Relaxed structures from a DFT study of these cases:
- Br in place of one N atom in the top plane of the N-terminated ε-TaN(10-11) surface
- Br in place of one N atom 0.8 Å below the N-terminated ε-TaN(10-11) surface
- Br in place of one N atom 2.4 Å below the N-terminated ε-TaN(10-11) surface
- Br in place of one N atom 4.8 Å below the N-terminated ε-TaN(10-11) surface

They can include metastable forms, forms that only their symmetry keeps from distorting, and reference structures, such as a clean host or a free molecule. Many lattices were held, and may come from another functional. Learned potentials proposed many of the starting structures, and made any amorphous part.

A slab (1 Br, 44 N and 45 Ta atoms), relaxed in rev-vdW-DF2 with the first 33 atoms held:
90
Lattice="9.488 0 0 -3.4012 8.8574 0 0 0 25.2" pbc="T T F"
N 0.359 2.33 5.5
N 5.551 5.282 5.5
N 1.255 8.235 5.5
Ta 6.535 0.306 6.053
Ta 2.239 3.258 6.053
Ta -2.057 6.211 6.053
Ta 0.359 0.523 6.462
N 7.238 2.316 6.462
Ta 5.551 3.475 6.462
N 2.942 5.268 6.462
Ta 1.254 6.428 6.462
N -1.355 8.221 6.462
Ta 3.671 0.74 6.87
Ta -0.625 3.692 6.87
Ta 4.566 6.645 6.87
N 3.864 2.828 7.423
N -0.433 5.78 7.423
N 4.759 8.732 7.423
N 5.551 0.68 7.949
N 1.254 3.633 7.949
N 6.446 6.585 7.949
Ta 7.431 1.608 8.502
Ta 3.134 4.561 8.502
Ta -1.162 7.513 8.502
N 2.942 0.666 8.91
Ta 1.254 1.825 8.91
N -1.355 3.619 8.91
Ta 6.446 4.778 8.91
N 3.837 6.571 8.91
Ta 2.15 7.73 8.91
Ta 4.566 2.043 9.318
Ta 0.27 4.995 9.318
Ta 5.462 7.948 9.318
N -0.428 1.18 9.877
N 4.763 4.131 9.878
N 0.466 7.084 9.878
N 6.447 1.983 10.406
N 2.146 4.933 10.406
N -2.144 7.884 10.404
Ta 4.025 5.864 10.948
Ta 8.33 2.917 10.955
Ta -0.263 8.822 10.95
Ta 6.451 0.178 11.359
N 3.84 1.976 11.369
Ta 2.153 3.13 11.364
N -0.46 4.925 11.375
Ta -2.144 6.081 11.36
N 4.732 7.875 11.358
Ta 0.28 0.394 11.766
Ta 5.466 3.351 11.781
Ta 1.16 6.303 11.778
N 0.47 2.489 12.328
N 5.656 5.435 12.322
N 1.363 8.397 12.32
N 2.165 0.333 12.849
N 3.034 6.242 12.85
N 7.352 3.292 12.857
Ta 4.05 1.274 13.422
Ta -0.264 4.219 13.437
Ta 4.909 7.158 13.393
N 9.048 0.299 13.787
Ta 7.379 1.483 13.81
N 4.743 3.282 13.825
Ta 3.049 4.432 13.815
N 0.426 6.228 13.82
Ta -1.26 7.389 13.831
Ta 1.189 1.673 14.226
Ta 6.361 4.655 14.235
Ta 2.039 7.626 14.228
N 6.518 6.719 14.716
N 5.683 0.864 14.766
N 1.36 3.777 14.772
N 3.079 1.587 15.301
N 3.907 7.516 15.274
N -1.248 4.578 15.364
Ta 5.804 8.509 15.811
Ta 4.977 2.665 15.896
Ta 0.681 5.596 15.884
Ta 8.264 2.678 16.236
Ta 3.902 5.69 16.242
Ta -0.469 8.631 16.248
N 0.531 1.53 16.332
N 5.633 4.664 16.302
N 1.286 7.633 16.257
Ta 6.388 0.153 16.566
Ta 2.1 3.072 16.563
Ta -2.254 6.129 16.579
N 6.59 2.054 17.105
N 2.247 4.994 17.115
Br -1.27 7.432 18.626

A slab (1 Br, 44 N and 45 Ta atoms), relaxed in rev-vdW-DF2 with the first 33 atoms held:
90
Lattice="9.488 0 0 -3.4012 8.8574 0 0 0 25.2" pbc="T T F"
N 0.359 2.33 5.5
N 5.551 5.282 5.5
N 1.255 8.235 5.5
Ta 6.535 0.306 6.053
Ta 2.239 3.258 6.053
Ta -2.057 6.211 6.053
Ta 0.359 0.523 6.462
N 7.238 2.316 6.462
Ta 5.551 3.475 6.462
N 2.942 5.268 6.462
Ta 1.254 6.428 6.462
N -1.355 8.221 6.462
Ta 3.671 0.74 6.87
Ta -0.625 3.692 6.87
Ta 4.566 6.645 6.87
N 3.864 2.828 7.423
N -0.433 5.78 7.423
N 4.759 8.732 7.423
N 5.551 0.68 7.949
N 1.254 3.633 7.949
N 6.446 6.585 7.949
Ta 7.431 1.608 8.502
Ta 3.134 4.561 8.502
Ta -1.162 7.513 8.502
N 2.942 0.666 8.91
Ta 1.254 1.825 8.91
N -1.355 3.619 8.91
Ta 6.446 4.778 8.91
N 3.837 6.571 8.91
Ta 2.15 7.73 8.91
Ta 4.566 2.043 9.318
Ta 0.27 4.995 9.318
Ta 5.462 7.948 9.318
N -0.43 1.179 9.877
N 4.761 4.131 9.876
N 0.467 7.084 9.879
N 6.446 1.98 10.405
N 2.145 4.931 10.407
N -2.145 7.884 10.403
Ta 4.025 5.864 10.947
Ta 8.329 2.916 10.954
Ta -0.263 8.821 10.95
Ta 6.451 0.178 11.362
N 3.839 1.974 11.369
Ta 2.151 3.126 11.363
N -0.459 4.924 11.375
Ta -2.143 6.081 11.358
N 4.731 7.874 11.362
Ta 0.28 0.394 11.765
Ta 5.463 3.349 11.774
Ta 1.164 6.303 11.78
N 0.466 2.488 12.329
N 5.655 5.439 12.32
N 1.365 8.398 12.329
N 2.16 0.34 12.847
N 7.348 3.289 12.857
N 3.041 6.238 12.857
Ta 4.04 1.275 13.422
Ta -0.261 4.22 13.432
Ta 4.914 7.161 13.402
N 9.045 0.301 13.789
Ta 7.374 1.482 13.813
N 4.741 3.274 13.816
Ta 3.048 4.426 13.819
N 0.438 6.225 13.829
Ta -1.249 7.388 13.813
Ta 1.173 1.68 14.231
Ta 6.348 4.654 14.232
Ta 2.056 7.619 14.231
N 6.527 6.725 14.706
N 5.667 0.855 14.758
N 1.349 3.778 14.779
N 3.064 1.591 15.305
N -1.26 4.588 15.336
N 3.935 7.504 15.322
Ta 5.859 8.487 15.817
Ta 4.976 2.638 15.895
Ta 0.65 5.61 15.914
Ta 8.244 2.698 16.221
Ta 3.884 5.633 16.229
Ta -0.448 8.586 16.199
N 0.499 1.563 16.328
N 5.627 4.63 16.308
N 1.291 7.616 16.262
Ta -2.24 6.072 16.516
Ta 6.363 0.128 16.581
Ta 2.09 3.076 16.563
N 6.599 2.043 17.104
N 2.225 4.982 17.133
Br 4.677 7.874 18.364

A slab (1 Br, 44 N and 45 Ta atoms), relaxed in rev-vdW-DF2 with the first 33 atoms held:
90
Lattice="9.488 0 0 -3.4012 8.8574 0 0 0 25.2" pbc="T T F"
N 0.359 2.33 5.5
N 5.551 5.282 5.5
N 1.255 8.235 5.5
Ta 6.535 0.306 6.053
Ta 2.239 3.258 6.053
Ta -2.057 6.211 6.053
Ta 0.359 0.523 6.462
N 7.238 2.316 6.462
Ta 5.551 3.475 6.462
N 2.942 5.268 6.462
Ta 1.254 6.428 6.462
N -1.355 8.221 6.462
Ta 3.671 0.74 6.87
Ta -0.625 3.692 6.87
Ta 4.566 6.645 6.87
N 3.864 2.828 7.423
N -0.433 5.78 7.423
N 4.759 8.732 7.423
N 5.551 0.68 7.949
N 1.254 3.633 7.949
N 6.446 6.585 7.949
Ta 7.431 1.608 8.502
Ta 3.134 4.561 8.502
Ta -1.162 7.513 8.502
N 2.942 0.666 8.91
Ta 1.254 1.825 8.91
N -1.355 3.619 8.91
Ta 6.446 4.778 8.91
N 3.837 6.571 8.91
Ta 2.15 7.73 8.91
Ta 4.566 2.043 9.318
Ta 0.27 4.995 9.318
Ta 5.462 7.948 9.318
N -0.429 1.18 9.879
N 4.762 4.132 9.875
N 0.467 7.081 9.878
N 6.447 1.98 10.402
N 2.148 4.932 10.407
N -2.148 7.885 10.404
Ta -0.266 8.816 10.948
Ta 8.33 2.919 10.954
Ta 4.03 5.869 10.952
Ta 6.45 0.174 11.357
N 3.838 1.969 11.362
Ta 2.153 3.131 11.364
N -0.462 4.927 11.376
Ta -2.149 6.081 11.362
N 4.733 7.877 11.371
Ta 0.271 0.398 11.776
Ta 5.466 3.348 11.767
Ta 1.166 6.298 11.781
N 0.467 2.496 12.33
N 5.655 5.439 12.324
N 1.367 8.384 12.321
N 2.15 0.338 12.843
N 7.352 3.297 12.851
N 3.053 6.236 12.854
Ta 4.034 1.252 13.398
Ta -0.271 4.227 13.44
Ta 4.93 7.162 13.433
N 9.037 0.314 13.81
Ta 7.357 1.48 13.8
N 4.741 3.239 13.77
Ta 3.081 4.431 13.809
N 0.429 6.227 13.82
Ta -1.253 7.387 13.81
Ta 1.166 1.708 14.227
Ta 6.345 4.642 14.233
Ta 2.063 7.586 14.239
N 5.665 0.818 14.741
N 1.372 3.815 14.762
N 6.547 6.735 14.783
N 3.05 1.613 15.287
N 3.941 7.47 15.345
N -1.284 4.589 15.361
Ta 4.942 2.629 15.823
Ta 0.684 5.612 15.895
Ta 5.84 8.565 15.882
Ta 8.181 2.71 16.215
Ta -0.431 8.622 16.217
N 0.447 1.69 16.275
Ta 4.026 5.616 16.27
N 1.314 7.603 16.29
Ta 6.369 0.164 16.548
Ta 2.113 3.123 16.539
Ta -2.262 6.063 16.647
N 6.488 2.094 17.075
N 2.306 5.037 17.087
N -2.078 7.963 17.128
Br 5.671 5.22 18.542

A slab (1 Br, 44 N and 45 Ta atoms), relaxed in rev-vdW-DF2 with the first 33 atoms held:
90
Lattice="9.488 0 0 -3.4012 8.8574 0 0 0 25.2" pbc="T T F"
N 0.359 2.33 5.5
N 5.551 5.282 5.5
N 1.255 8.235 5.5
Ta 6.535 0.306 6.053
Ta 2.239 3.258 6.053
Ta -2.057 6.211 6.053
Ta 0.359 0.523 6.462
N 7.238 2.316 6.462
Ta 5.551 3.475 6.462
N 2.942 5.268 6.462
Ta 1.254 6.428 6.462
N -1.355 8.221 6.462
Ta 3.671 0.74 6.87
Ta -0.625 3.692 6.87
Ta 4.566 6.645 6.87
N 3.864 2.828 7.423
N -0.433 5.78 7.423
N 4.759 8.732 7.423
N 5.551 0.68 7.949
N 1.254 3.633 7.949
N 6.446 6.585 7.949
Ta 7.431 1.608 8.502
Ta 3.134 4.561 8.502
Ta -1.162 7.513 8.502
N 2.942 0.666 8.91
Ta 1.254 1.825 8.91
N -1.355 3.619 8.91
Ta 6.446 4.778 8.91
N 3.837 6.571 8.91
Ta 2.15 7.73 8.91
Ta 4.566 2.043 9.318
Ta 0.27 4.995 9.318
Ta 5.462 7.948 9.318
N -0.429 1.179 9.879
N 4.762 4.132 9.875
N 0.466 7.081 9.877
N 6.448 1.98 10.402
N 2.148 4.932 10.405
N -2.149 7.883 10.406
Ta -0.268 8.816 10.948
Ta 8.331 2.917 10.952
Ta 4.03 5.87 10.953
Ta 6.452 0.176 11.358
N 3.837 1.968 11.357
Ta 2.151 3.129 11.359
N -0.461 4.927 11.376
Ta -2.149 6.08 11.366
N 4.734 7.877 11.373
Ta 0.271 0.396 11.779
Ta 5.469 3.347 11.765
Ta 1.167 6.3 11.776
N 0.467 2.495 12.33
N 5.656 5.438 12.329
N 1.365 8.388 12.318
N 2.146 0.332 12.849
N 3.052 6.24 12.85
N 7.355 3.295 12.854
Ta 4.031 1.258 13.394
Ta -0.271 4.225 13.441
Ta 4.931 7.164 13.436
N 9.036 0.315 13.825
Ta 7.356 1.485 13.805
N 4.747 3.235 13.758
Ta 3.086 4.427 13.798
N 0.426 6.232 13.804
Ta -1.269 7.382 13.822
Ta 1.16 1.706 14.234
Ta 6.35 4.633 14.245
Ta 2.059 7.599 14.231
N 5.659 0.824 14.737
N 1.373 3.81 14.749
N 6.514 6.719 14.801
N 3.045 1.625 15.279
N 3.94 7.486 15.346
N -1.255 4.589 15.361
Ta 4.927 2.638 15.827
Ta 0.695 5.627 15.859
Ta 5.841 8.562 15.908
Ta 3.993 5.595 16.173
Ta -0.426 8.641 16.205
N 0.432 1.704 16.283
Ta 8.156 2.711 16.277
N 1.313 7.612 16.282
Ta 6.36 0.167 16.543
Ta 2.13 3.135 16.532
Ta -2.168 6.078 16.657
N 6.436 2.061 17.099
N 2.305 5.062 17.053
N -2.055 7.973 17.148
Br -1.697 4.531 18.63

A slab (1 Br, 44 N and 45 Ta atoms), relaxed in rev-vdW-DF2 with the first 33 atoms held:
90
Lattice="9.488 0 0 -3.4012 8.8574 0 0 0 25.2" pbc="T T F"
N 0.359 2.33 5.5
N 5.551 5.282 5.5
N 1.255 8.235 5.5
Ta 6.535 0.306 6.053
Ta 2.239 3.258 6.053
Ta -2.057 6.211 6.053
Ta 0.359 0.523 6.462
N 7.238 2.316 6.462
Ta 5.551 3.475 6.462
N 2.942 5.268 6.462
Ta 1.254 6.428 6.462
N -1.355 8.221 6.462
Ta 3.671 0.74 6.87
Ta -0.625 3.692 6.87
Ta 4.566 6.645 6.87
N 3.864 2.828 7.423
N -0.433 5.78 7.423
N 4.759 8.732 7.423
N 5.551 0.68 7.949
N 1.254 3.633 7.949
N 6.446 6.585 7.949
Ta 7.431 1.608 8.502
Ta 3.134 4.561 8.502
Ta -1.162 7.513 8.502
N 2.942 0.666 8.91
Ta 1.254 1.825 8.91
N -1.355 3.619 8.91
Ta 6.446 4.778 8.91
N 3.837 6.571 8.91
Ta 2.15 7.73 8.91
Ta 4.566 2.043 9.318
Ta 0.27 4.995 9.318
Ta 5.462 7.948 9.318
N -0.427 1.18 9.887
N 4.768 4.132 9.879
N 0.466 7.08 9.876
N 6.446 1.983 10.41
N 2.152 4.917 10.403
N -2.153 7.887 10.413
Ta 4.038 5.854 10.948
Ta -0.257 8.837 10.932
Ta 8.327 2.91 10.96
N 4.716 7.887 11.346
Ta 6.431 0.181 11.367
N 3.847 1.984 11.364
Ta 2.149 3.12 11.37
N -0.461 4.914 11.382
Ta -2.135 6.082 11.374
Ta 0.259 0.406 11.794
Ta 5.465 3.354 11.778
Ta 1.184 6.283 11.764
N 0.461 2.489 12.347
N 1.34 8.383 12.339
N 5.664 5.446 12.366
N 2.17 0.429 12.808
N 3.022 6.216 12.833
N 7.351 3.258 12.86
Ta 4.034 1.278 13.426
Ta 4.77 7.228 13.361
Ta -0.271 4.2 13.465
Ta -0.934 7.488 13.638
N 4.706 3.238 13.827
Ta 3.043 4.42 13.827
N 0.54 6.154 13.826
N 9.004 0.323 13.884
Ta 7.335 1.465 13.85
Ta 1.141 1.684 14.268
Ta 6.338 4.468 14.281
Ta 2.063 7.598 14.256
N 5.631 0.829 14.798
N 1.361 3.768 14.794
Br 6.673 6.821 14.829
N 3.005 1.574 15.323
N -1.258 4.52 15.382
N 3.923 7.519 15.351
Ta 4.889 2.609 15.947
Ta 0.653 5.558 15.945
Ta 5.714 8.68 16.124
Ta 8.115 2.705 16.334
N 5.615 4.588 16.336
Ta 3.886 5.645 16.263
N 1.318 7.555 16.32
Ta -0.422 8.576 16.256
N 0.418 1.706 16.393
Ta 6.322 0.134 16.619
Ta 2.085 3.077 16.604
Ta -2.104 5.863 16.932
N 6.438 2.032 17.193
N 2.237 4.979 17.157
N -2.037 7.856 17.221

A slab (1 Br, 44 N and 45 Ta atoms), relaxed in rev-vdW-DF2 with the first 33 atoms held:
90
Lattice="9.488 0 0 -3.4012 8.8574 0 0 0 25.2" pbc="T T F"
N 0.359 2.33 5.5
N 5.551 5.282 5.5
N 1.255 8.235 5.5
Ta 6.535 0.306 6.053
Ta 2.239 3.258 6.053
Ta -2.057 6.211 6.053
Ta 0.359 0.523 6.462
N 7.238 2.316 6.462
Ta 5.551 3.475 6.462
N 2.942 5.268 6.462
Ta 1.254 6.428 6.462
N -1.355 8.221 6.462
Ta 3.671 0.74 6.87
Ta -0.625 3.692 6.87
Ta 4.566 6.645 6.87
N 3.864 2.828 7.423
N -0.433 5.78 7.423
N 4.759 8.732 7.423
N 5.551 0.68 7.949
N 1.254 3.633 7.949
N 6.446 6.585 7.949
Ta 7.431 1.608 8.502
Ta 3.134 4.561 8.502
Ta -1.162 7.513 8.502
N 2.942 0.666 8.91
Ta 1.254 1.825 8.91
N -1.355 3.619 8.91
Ta 6.446 4.778 8.91
N 3.837 6.571 8.91
Ta 2.15 7.73 8.91
Ta 4.566 2.043 9.318
Ta 0.27 4.995 9.318
Ta 5.462 7.948 9.318
N -0.426 1.178 9.878
N 4.759 4.13 9.874
N 0.467 7.086 9.876
N 6.45 1.977 10.403
N 2.146 4.938 10.407
N -2.146 7.881 10.409
Ta 8.334 2.916 10.948
Ta 4.027 5.867 10.946
Ta -0.264 8.819 10.956
Ta 6.46 0.173 11.358
N 3.84 1.971 11.367
Ta 2.159 3.132 11.359
N -0.465 4.934 11.364
Ta -2.161 6.081 11.38
N 4.741 7.874 11.367
Ta 0.282 0.391 11.778
Ta 5.466 3.348 11.768
Ta 1.16 6.313 11.779
N 0.475 2.491 12.319
N 5.627 5.418 12.295
N 1.372 8.401 12.322
N 7.36 3.278 12.833
N 3.043 6.261 12.849
N 2.163 0.315 12.869
Ta 4.041 1.272 13.42
Ta -0.265 4.237 13.409
Ta 4.945 7.157 13.419
N 9.067 0.295 13.81
Ta 7.374 1.477 13.813
N 4.75 3.278 13.809
Ta 3.074 4.456 13.8
N 0.4 6.272 13.811
Ta -1.333 7.368 13.863
Ta 1.173 1.709 14.224
Ta 6.388 4.662 14.184
Ta 2.061 7.632 14.233
N 1.38 3.824 14.741
N 5.655 0.86 14.758
N 3.058 1.624 15.296
N -1.23 4.594 15.279
N 4.003 7.555 15.307
Ta 4.982 2.673 15.874
Ta 0.685 5.615 15.879
Ta 5.882 8.588 15.884
Ta 8.199 2.738 16.205
N 5.696 4.684 16.235
Ta 3.945 5.691 16.249
N 1.289 7.604 16.234
Ta -0.442 8.623 16.199
N 0.468 1.725 16.292
Ta 2.111 3.119 16.544
Ta -2.208 6.085 16.539
Ta 6.423 0.14 16.603
N 6.553 2.055 17.104
N 2.228 4.999 17.098
N -2.075 7.946 17.158
Br 3.744 7.424 18.561

A slab (1 Br, 44 N and 45 Ta atoms), relaxed in rev-vdW-DF2 with the first 33 atoms held:
90
Lattice="9.488 0 0 -3.4012 8.8574 0 0 0 25.2" pbc="T T F"
N 0.359 2.33 5.5
N 5.551 5.282 5.5
N 1.255 8.235 5.5
Ta 6.535 0.306 6.053
Ta 2.239 3.258 6.053
Ta -2.057 6.211 6.053
Ta 0.359 0.523 6.462
N 7.238 2.316 6.462
Ta 5.551 3.475 6.462
N 2.942 5.268 6.462
Ta 1.254 6.428 6.462
N -1.355 8.221 6.462
Ta 3.671 0.74 6.87
Ta -0.625 3.692 6.87
Ta 4.566 6.645 6.87
N 3.864 2.828 7.423
N -0.433 5.78 7.423
N 4.759 8.732 7.423
N 5.551 0.68 7.949
N 1.254 3.633 7.949
N 6.446 6.585 7.949
Ta 7.431 1.608 8.502
Ta 3.134 4.561 8.502
Ta -1.162 7.513 8.502
N 2.942 0.666 8.91
Ta 1.254 1.825 8.91
N -1.355 3.619 8.91
Ta 6.446 4.778 8.91
N 3.837 6.571 8.91
Ta 2.15 7.73 8.91
Ta 4.566 2.043 9.318
Ta 0.27 4.995 9.318
Ta 5.462 7.948 9.318
N -0.426 1.178 9.916
N 4.748 4.124 9.908
N 0.465 7.089 9.89
N 6.417 1.961 10.398
N 2.168 5.041 10.365
N -2.144 7.85 10.408
Ta 8.182 2.964 10.908
Ta 4.039 5.884 10.966
Ta -0.268 8.802 10.985
Ta 2.499 3.257 11.184
Ta 6.44 0.172 11.393
N 3.944 1.906 11.394
N -0.482 4.935 11.401
Ta -2.159 6.063 11.395
N 4.699 7.839 11.392
Ta 0.248 0.196 11.821
Ta 5.474 3.339 11.824
Ta 1.148 6.304 11.812
Br 0.63 2.547 12.342
N 5.636 5.426 12.374
N 1.36 8.381 12.364
N 2.15 0.291 12.921
N 7.329 3.296 12.915
N 3.021 6.222 12.901
Ta 4.018 1.241 13.487
Ta 4.89 7.136 13.491
Ta -0.4 4.364 13.595
N 9.02 0.263 13.887
Ta 7.345 1.46 13.872
N 4.704 3.248 13.878
Ta 3.029 4.416 13.878
N 0.433 6.248 13.894
Ta -1.272 7.369 13.896
Ta 6.3 4.641 14.309
Ta 2.039 7.601 14.289
Ta 1.173 1.545 14.512
N 5.648 0.832 14.821
N 1.33 3.763 14.849
N 6.513 6.72 14.85
N 3.058 1.571 15.425
N -1.308 4.559 15.448
N 3.898 7.489 15.353
Ta 4.924 2.625 15.977
Ta 0.645 5.594 15.997
Ta 5.789 8.498 16.008
Ta 8.16 2.675 16.324
Ta 3.862 5.659 16.308
Ta -0.449 8.565 16.344
N 5.582 4.607 16.368
N 1.317 7.573 16.362
N 0.418 1.66 16.485
Ta 6.356 0.12 16.63
Ta 2.078 3.101 16.671
Ta -2.28 6.023 16.668
N 6.5 2.022 17.198
N 2.208 5 17.218
N -2.112 7.915 17.237
